compound	case	method	remark	result
clean W(110)	reaction MoO2Cl2 → MoO2Cl2* (between the inhibitors) at a full inhibitor layer of pyridine (bound by pyridine → C5H4N* + ½ H2; 4.7 per nm²), less one molecule per cell,, surface cell area 1.48 nm², p = 10 Pa	transition-state theory on optB88-vdW//r2SCAN+rVV10	not checked against measurements; from a constrained structure, not a true saddle; the inhibitors move aside, over an unknown barrier; the top may be a constrained point on the way into the layer; with estimated vibrations	log10 of the net rate per site in s⁻¹, ignoring competing reactions (250 °C) 4.2; log10 of the net rate per site in s⁻¹, ignoring competing reactions (400 °C) 4.2; log10 of the net rate per site in s⁻¹, ignoring competing reactions (550 °C) 4.1
amorphous HfO2 with 6.7 OH/nm²	reaction [C2H5O]* + Ru(EtCp)2 → EtCp* + [C2H5O]Ru(EtCp) (Ru(EtCp)2 = bis(ethylcyclopentadienyl)ruthenium) at a full inhibitor layer of ethanol (bound by EtOH + OH* → C2H5O* + H2O; 5.9 per nm²), less one molecule per cell,, surface cell area 1.19 nm², p = 10 Pa	transition-state theory on optB88-vdW//r2SCAN+rVV10	not checked against measurements; from a constrained structure, not a true saddle; one patch of a glass that a learned potential made; the final products' energy is unknown; with estimated vibrations	log10 of the net rate per site in s⁻¹, ignoring competing reactions (150 °C) -54.3; log10 of the net rate per site in s⁻¹, ignoring competing reactions (250 °C) -44.3; log10 of the net rate per site in s⁻¹, ignoring competing reactions (350 °C) -37.4
amorphous Al2O3 with 7.2 OH/nm²	reaction O-H* + Ta(NMe2)5 → O-Ta(NMe2)4* + HNMe2 (Ta(NMe2)5 = pentakis(dimethylamido)tantalum), surface cell area 1.11 nm², p = 10 Pa	transition-state theory on rev-vdW-DF2//r2SCAN+rVV10	this method missed its lab check on sticking probabilities; crowded by its periodic images; includes a rearrangement of the surface; one patch of a glass that a learned potential made; other bonds change too; the slab has a lower form	log10 of the net rate per site in s⁻¹, ignoring competing reactions (150 °C) 4.1; log10 of the net rate per site in s⁻¹, ignoring competing reactions (250 °C) 4.1; log10 of the net rate per site in s⁻¹, ignoring competing reactions (350 °C) 4.0; log10 of the net rate per site in s⁻¹, ignoring competing reactions (450 °C) 3.7
ruthenium (0001) surface with an ordered (2×2) oxygen adlayer in hcp hollows at 1/4 monolayer coverage	reaction Ru(EtCp)2 → C14H17Ru* + H* (by C-H scission, on the surface's metal atoms; Ru(EtCp)2 = bis(ethylcyclopentadienyl)ruthenium), surface cell area 1.01 nm², p = 10 Pa	transition-state theory on rev-vdW-DF2//r2SCAN+rVV10	this method missed its lab check on sticking probabilities; assumes that the H is carried off; crowded by its periodic images	log10 of the net rate per site in s⁻¹, ignoring competing reactions (150 °C) 4.2; log10 of the net rate per site in s⁻¹, ignoring competing reactions (250 °C) 4.1; log10 of the net rate per site in s⁻¹, ignoring competing reactions (350 °C) 4.1; log10 of the net rate per site in s⁻¹, ignoring competing reactions (450 °C) 4.1
clean Mo(110)	reaction GaMe3 → C3H8Ga* + H* (by C-H scission; GaMe3 = trimethylgallium) at a full inhibitor layer of (dimethylamino)trimethylsilane (bound by SiMe3(NMe2) → SiC5H14N* + ½ H2; 2.0 per nm²), surface cell area 1.54 nm², p = 10 Pa	transition-state theory on r2SCAN+rVV10	not checked against measurements; from a constrained structure, not a true saddle; other bonds change too; the inhibitors move aside, over an unknown barrier; the top may be a constrained point on the way into the layer; with estimated vibrations	log10 of the net rate per site in s⁻¹, ignoring competing reactions (150 °C) -3.5; log10 of the net rate per site in s⁻¹, ignoring competing reactions (250 °C) -2.8; log10 of the net rate per site in s⁻¹, ignoring competing reactions (350 °C) -2.3
amorphous SiO2 with 4.1 OH/nm²	reaction O-H* + MoF6 → O-MoF5* + HF at a full inhibitor layer of acetic acid (bound by AcOH + OH* → C2H3O2* + H2O; 3.4 per nm²), surface cell area 1.45 nm², p = 10 Pa	transition-state theory on HSE06-D3(BJ)//r2SCAN+rVV10	not checked against measurements; one patch of a glass that a learned potential made; the slab has a lower form; with estimated vibrations	log10 of the net rate per site in s⁻¹, ignoring competing reactions (250 °C) -19.7; log10 of the net rate per site in s⁻¹, ignoring competing reactions (400 °C) -15.6; log10 of the net rate per site in s⁻¹, ignoring competing reactions (550 °C) -13.0
TiN(111) capped by 1 ML O in the next-layer N positions, with one in three O bearing H	reaction Ru(tmm)(CO)3 → Ru(tmm)(CO)2* + CO (Ru(tmm)(CO)3 = tricarbonyl(trimethylenemethane)ruthenium) at a full inhibitor layer of trimethoxy(propyl)silane (bound by Si(nPr)(OMe)3 + H* → SiC5H13O2* + CH4O; 1.8 per nm²), surface cell area 1.62 nm², p = 10 Pa	transition-state theory on rev-vdW-DF2//r2SCAN+rVV10	not checked against measurements; from a constrained structure, not a true saddle; the separated products may be too high; with estimated vibrations	log10 of the net rate per site in s⁻¹, ignoring competing reactions (150 °C) -22.7; log10 of the net rate per site in s⁻¹, ignoring competing reactions (250 °C) -18.4; log10 of the net rate per site in s⁻¹, ignoring competing reactions (350 °C) -15.4
amorphous Si3N4 with 4.3 NH2 and 4.3 NH per nm²	reaction N-H* + Ru(EtCp)2 → N-Ru(EtCp)* + EtCpH (Ru(EtCp)2 = bis(ethylcyclopentadienyl)ruthenium) at a full inhibitor layer of 1,2,4-triazole (bound by triazole + NH2* → C2H2N3* + NH3; 3.4 per nm²), less one molecule per cell,, 1.16 nm² cell, gas at 10 Pa	transition-state theory on r2SCAN+rVV10	not checked against measurements; its edge-sharing tetrahedra may be unusually reactive; one patch of a glass that a learned potential made; the slab has a lower form; with estimated vibrations	log10 of the net rate per site in s⁻¹, ignoring competing reactions (150 °C) -25.4; log10 of the net rate per site in s⁻¹, ignoring competing reactions (250 °C) -20.8; log10 of the net rate per site in s⁻¹, ignoring competing reactions (350 °C) -17.7
bare Pt(111)	reaction RuCpEt(CO)2 → Ru(C5H5)Et(CO)* + CO* (RuCpEt(CO)2 = dicarbonyl(cyclopentadienyl)(ethyl)ruthenium), 1.07 nm² cell, gas at 10 Pa	transition-state theory on optB88-vdW//r2SCAN+rVV10	r2SCAN+rVV10 missed its lab check on sticking probabilities; its electronic state is in doubt	log10 of the net rate per site in s⁻¹, ignoring competing reactions (150 °C) 4.2; log10 of the net rate per site in s⁻¹, ignoring competing reactions (250 °C) 4.0; log10 of the net rate per site in s⁻¹, ignoring competing reactions (350 °C) 3.7; log10 of the net rate per site in s⁻¹, ignoring competing reactions (450 °C) 2.8
amorphous TiO2 with 4.1 OH/nm²	reaction [C2H5O]* + HfCl4 → Cl* + [C2H5O]HfCl3 at a full inhibitor layer of ethanol (bound by EtOH + OH* → C2H5O* + H2O; 4.1 per nm²), surface cell area 1.46 nm², p = 10 Pa	transition-state theory on rev-vdW-DF2//r2SCAN+rVV10	not checked against measurements; a higher saddle may lie on the way; no saddle was found; one patch of a glass that a learned potential made; the adsorbed product is only the whole precursor, with a bridging ligand; the products lie above the transition state; with estimated vibrations	log10 of the net rate per site in s⁻¹, ignoring competing reactions (150 °C) 3.8; log10 of the net rate per site in s⁻¹, ignoring competing reactions (250 °C) 4.1; log10 of the net rate per site in s⁻¹, ignoring competing reactions (350 °C) 4.1